1. SrHf4(PO4)6 in R-3: DFT (r2SCAN) r.m.s. amplitude of thermal vibration of Sr along the c-axis at T = 298 K 0.069 Å, u_rms of Sr perpendicular to c at 298 K 0.208 Å, r.m.s. amplitude of thermal vibration of Hf along the c-axis at T = 298 K 0.062 Å, u_rms of Hf perpendicular to c at 298 K 0.070 Å, r.m.s. amplitude of thermal vibration of P along the c-axis at T = 298 K 0.076 Å, u_rms of P perpendicular to c at 298 K 0.072 Å
2. C54 TiSi2 in Fddd: DFT (r2SCAN) rms displacement of Ti along the a axis at 298 K 0.052 Å, rms vibrational amplitude of Ti in the b direction at 298 K 0.059 Å, r.m.s. amplitude of thermal vibration of Ti along the c-axis at T = 298 K 0.053 Å, rms displacement of Si along the a axis at 298 K 0.069 Å, rms vibrational amplitude of Si in the b direction at 298 K 0.077 Å, r.m.s. amplitude of thermal vibration of Si along the c-axis at T = 298 K 0.064 Å
3. NaInW2O8 in P2/c: DFT (r2SCAN) rms displacement of Na along the a axis at 298 K 0.099 Å, rms vibrational amplitude of Na in the b direction at 298 K 0.116 Å, r.m.s. amplitude of thermal vibration of Na along the c-axis at T = 298 K 0.111 Å, rms displacement of In along the a axis at 298 K 0.073 Å, rms vibrational amplitude of In in the b direction at 298 K 0.078 Å, r.m.s. amplitude of thermal vibration of In along the c-axis at T = 298 K 0.071 Å
4. SrV6O11 in Cc: r²SCAN+U rms displacement of Sr along the a axis at 298 K 0.099 Å, rms vibrational amplitude of Sr in the b direction at 298 K 0.089 Å, r.m.s. amplitude of thermal vibration of Sr along the c-axis at T = 298 K 0.090 Å, rms displacement of V along the a axis at 298 K 0.061 Å, rms vibrational amplitude of V in the b direction at 298 K 0.061 Å, r.m.s. amplitude of thermal vibration of V along the c-axis at T = 298 K 0.065 Å
5. avogadrite (KBF4) in Pnma: DFT (r2SCAN) rms displacement of K along the a axis at 298 K 0.139 Å, rms vibrational amplitude of K in the b direction at 298 K 0.184 Å, r.m.s. amplitude of thermal vibration of K along the c-axis at T = 298 K 0.150 Å, rms displacement of B along the a axis at 298 K 0.142 Å, rms vibrational amplitude of B in the b direction at 298 K 0.153 Å, r.m.s. amplitude of thermal vibration of B along the c-axis at T = 298 K 0.135 Å
6. TlSr2NbO6 in P2_1/c: DFT (r2SCAN) rms displacement of Tl along the a axis at 298 K 0.069 Å, rms vibrational amplitude of Tl in the b direction at 298 K 0.068 Å, r.m.s. amplitude of thermal vibration of Tl along the c-axis at T = 298 K 0.071 Å, rms displacement of Sr along the a axis at 298 K 0.089 Å, rms vibrational amplitude of Sr in the b direction at 298 K 0.090 Å, r.m.s. amplitude of thermal vibration of Sr along the c-axis at T = 298 K 0.091 Å
7. SiSe2 in P21/c: r²SCAN+rVV10 rms displacement of Si along the a axis at 298 K 0.146 Å, rms vibrational amplitude of Si in the b direction at 298 K 0.126 Å, r.m.s. amplitude of thermal vibration of Si along the c-axis at T = 298 K 0.126 Å, rms displacement of Se along the a axis at 298 K 0.160 Å, rms vibrational amplitude of Se in the b direction at 298 K 0.138 Å, r.m.s. amplitude of thermal vibration of Se along the c-axis at T = 298 K 0.145 Å
8. tetragonal BiOI: r²SCAN+rVV10 r.m.s. amplitude of thermal vibration of Bi along the c-axis at T = 298 K 0.108 Å, u_rms of Bi perpendicular to c at 298 K 0.099 Å, r.m.s. amplitude of thermal vibration of O along the c-axis at T = 298 K 0.109 Å, u_rms of O perpendicular to c at 298 K 0.089 Å, r.m.s. amplitude of thermal vibration of I along the c-axis at T = 298 K 0.114 Å, u_rms of I perpendicular to c at 298 K 0.111 Å
9. Zr2Pd2InSb in I-42d: DFT (r2SCAN) r.m.s. amplitude of thermal vibration of Zr along the c-axis at T = 298 K 0.069 Å, u_rms of Zr perpendicular to c at 298 K 0.069 Å, r.m.s. amplitude of thermal vibration of Pd along the c-axis at T = 298 K 0.072 Å, u_rms of Pd perpendicular to c at 298 K 0.072 Å, r.m.s. amplitude of thermal vibration of In along the c-axis at T = 298 K 0.073 Å, u_rms of In perpendicular to c at 298 K 0.074 Å
10. ScIr3Si7 in R-3c: DFT (r2SCAN) r.m.s. amplitude of thermal vibration of Sc along the c-axis at T = 298 K 0.079 Å, u_rms of Sc perpendicular to c at 298 K 0.091 Å, r.m.s. amplitude of thermal vibration of Ir along the c-axis at T = 298 K 0.049 Å, u_rms of Ir perpendicular to c at 298 K 0.049 Å, r.m.s. amplitude of thermal vibration of Si along the c-axis at T = 298 K 0.067 Å, u_rms of Si perpendicular to c at 298 K 0.066 Å
11. alpha-Ti3AlC2: DFT (r2SCAN) r.m.s. amplitude of thermal vibration of Ti along the c-axis at T = 298 K 0.052 Å, u_rms of Ti perpendicular to c at 298 K 0.052 Å, r.m.s. amplitude of thermal vibration of Al along the c-axis at T = 298 K 0.064 Å, u_rms of Al perpendicular to c at 298 K 0.096 Å, r.m.s. amplitude of thermal vibration of C along the c-axis at T = 298 K 0.063 Å, u_rms of C perpendicular to c at 298 K 0.057 Å
12. YBiO3 in Pnma: DFT (r2SCAN) rms displacement of Y along the a axis at 298 K 0.072 Å, rms vibrational amplitude of Y in the b direction at 298 K 0.069 Å, r.m.s. amplitude of thermal vibration of Y along the c-axis at T = 298 K 0.072 Å, rms displacement of Bi along the a axis at 298 K 0.075 Å, rms vibrational amplitude of Bi in the b direction at 298 K 0.090 Å, r.m.s. amplitude of thermal vibration of Bi along the c-axis at T = 298 K 0.073 Å
13. ZnBeS2 in Pmn2_1: DFT (r2SCAN) rms displacement of Zn along the a axis at 298 K 0.095 Å, rms vibrational amplitude of Zn in the b direction at 298 K 0.092 Å, r.m.s. amplitude of thermal vibration of Zn along the c-axis at T = 298 K 0.094 Å, rms displacement of Be along the a axis at 298 K 0.093 Å, rms vibrational amplitude of Be in the b direction at 298 K 0.090 Å, r.m.s. amplitude of thermal vibration of Be along the c-axis at T = 298 K 0.091 Å
14. TaNiB2 in Pnma: DFT (r2SCAN) rms displacement of B along the a axis at 298 K 0.062 Å, rms vibrational amplitude of B in the b direction at 298 K 0.059 Å, r.m.s. amplitude of thermal vibration of B along the c-axis at T = 298 K 0.062 Å
15. NASICON-type RbZr2(PO4)3: DFT (r2SCAN) r.m.s. amplitude of thermal vibration of Rb along the c-axis at T = 298 K 0.086 Å, u_rms of Rb perpendicular to c at 298 K 0.224 Å, r.m.s. amplitude of thermal vibration of Zr along the c-axis at T = 298 K 0.060 Å, u_rms of Zr perpendicular to c at 298 K 0.068 Å, r.m.s. amplitude of thermal vibration of P along the c-axis at T = 298 K 0.070 Å, u_rms of P perpendicular to c at 298 K 0.073 Å
16. ZnMnGeO4 in Pnma: r²SCAN+U rms displacement of Zn along the a axis at 298 K 0.106 Å, rms vibrational amplitude of Zn in the b direction at 298 K 0.085 Å, r.m.s. amplitude of thermal vibration of Zn along the c-axis at T = 298 K 0.079 Å, rms displacement of Mn along the a axis at 298 K 0.076 Å, rms vibrational amplitude of Mn in the b direction at 298 K 0.086 Å, r.m.s. amplitude of thermal vibration of Mn along the c-axis at T = 298 K 0.085 Å
17. LiCaVF6 in P312: r²SCAN+U r.m.s. amplitude of thermal vibration of Li along the c-axis at T = 298 K 0.148 Å, u_rms of Li perpendicular to c at 298 K 0.115 Å, r.m.s. amplitude of thermal vibration of Ca along the c-axis at T = 298 K 0.083 Å, u_rms of Ca perpendicular to c at 298 K 0.096 Å, r.m.s. amplitude of thermal vibration of V along the c-axis at T = 298 K 0.090 Å, u_rms of V perpendicular to c at 298 K 0.081 Å
18. TlHoSe2 in R-3m: r²SCAN+rVV10 r.m.s. amplitude of thermal vibration of Tl along the c-axis at T = 298 K 0.149 Å, u_rms of Tl perpendicular to c at 298 K 0.147 Å, r.m.s. amplitude of thermal vibration of Ho along the c-axis at T = 298 K 0.103 Å, u_rms of Ho perpendicular to c at 298 K 0.088 Å, r.m.s. amplitude of thermal vibration of Se along the c-axis at T = 298 K 0.098 Å, u_rms of Se perpendicular to c at 298 K 0.095 Å
19. Sc2OSe2 in C2/m: DFT (r2SCAN) rms displacement of Sc along the a axis at 298 K 0.087 Å, rms vibrational amplitude of Sc in the b direction at 298 K 0.087 Å, r.m.s. amplitude of thermal vibration of Sc along the c-axis at T = 298 K 0.089 Å, rms displacement of O along the a axis at 298 K 0.087 Å, rms vibrational amplitude of O in the b direction at 298 K 0.105 Å, r.m.s. amplitude of thermal vibration of O along the c-axis at T = 298 K 0.090 Å
20. Mg2Al3CrS8 in R-3m: DFT (r2SCAN) r.m.s. amplitude of thermal vibration of Mg along the c-axis at T = 298 K 0.090 Å, u_rms of Mg perpendicular to c at 298 K 0.091 Å, r.m.s. amplitude of thermal vibration of Al along the c-axis at T = 298 K 0.091 Å, u_rms of Al perpendicular to c at 298 K 0.086 Å, r.m.s. amplitude of thermal vibration of Cr along the c-axis at T = 298 K 0.073 Å, u_rms of Cr perpendicular to c at 298 K 0.078 Å
21. Mg2Ni2Ta2O9 in P-3c1: r²SCAN+U r.m.s. amplitude of thermal vibration of Mg along the c-axis at T = 298 K 0.078 Å, u_rms of Mg perpendicular to c at 298 K 0.068 Å, r.m.s. amplitude of thermal vibration of Ni along the c-axis at T = 298 K 0.068 Å, u_rms of Ni perpendicular to c at 298 K 0.066 Å, r.m.s. amplitude of thermal vibration of Ta along the c-axis at T = 298 K 0.052 Å, u_rms of Ta perpendicular to c at 298 K 0.058 Å
22. Cs2SnSe3 in C2/m: r²SCAN+rVV10 rms displacement of Cs along the a axis at 298 K 0.208 Å, rms vibrational amplitude of Cs in the b direction at 298 K 0.202 Å, r.m.s. amplitude of thermal vibration of Cs along the c-axis at T = 298 K 0.187 Å, rms displacement of Sn along the a axis at 298 K 0.163 Å, rms vibrational amplitude of Sn in the b direction at 298 K 0.156 Å, r.m.s. amplitude of thermal vibration of Sn along the c-axis at T = 298 K 0.144 Å
23. ScPSe2S2 in P-1: r²SCAN+rVV10 rms displacement of Se along the a axis at 298 K 0.107 Å, rms vibrational amplitude of Se in the b direction at 298 K 0.131 Å, r.m.s. amplitude of thermal vibration of Se along the c-axis at T = 298 K 0.139 Å, rms displacement of S along the a axis at 298 K 0.113 Å, rms vibrational amplitude of S in the b direction at 298 K 0.116 Å, r.m.s. amplitude of thermal vibration of S along the c-axis at T = 298 K 0.128 Å
24. ZnGaON in Pmc2_1: DFT (r2SCAN) rms displacement of Zn along the a axis at 298 K 0.081 Å, rms vibrational amplitude of Zn in the b direction at 298 K 0.074 Å, r.m.s. amplitude of thermal vibration of Zn along the c-axis at T = 298 K 0.076 Å, rms displacement of Ga along the a axis at 298 K 0.062 Å, rms vibrational amplitude of Ga in the b direction at 298 K 0.067 Å, r.m.s. amplitude of thermal vibration of Ga along the c-axis at T = 298 K 0.067 Å